When ordered Sr0.25Ca0.75O in Pm-3m, #221 (+1% biaxial strain in the (001) plane) is calculated with DFT-HSE06, the calculated E_gap is 4.95 eV.

We ran DFT-HSE06 on Pt3YP in P4mm, #99 and found that its B_0 is 184 GPa.